| compound | system | functional | remark | result |
|---|---|---|---|---|
| unmodified ruthenium (0001) | ordered monolayer of the sulfonic acid C4H10O3S (R-SO3H → RSO3* + ½ H2, R = butyl), 3.97 × 10¹⁴ molecules/cm², 1 per cell | BEEF-vdW on rev-vdW-DF2 geometries | this kind of calculation missed its lab check; such changes were mostly too negative | WF shift vs. uncoated substrate -2.69 eV |
| bare α-Al2O3(0001) | ordered monolayer of the thiol C12H26S (R-SH → RS* + H*, R = dodecyl, H* on a surface anion), 2.56 molecules per nm², 1 per cell | BEEF-vdW on rev-vdW-DF2 geometries | this kind of calculation missed its lab check; such changes were mostly too negative | vacuum level shift ΔE_vac on coating, excluding band bending 1.08 eV |